Calculated properties

r2SCAN meta-GGA predicts that lead zirconate titanate 50/50 [Pmm2] has a volume of 13.8 Å³/atom.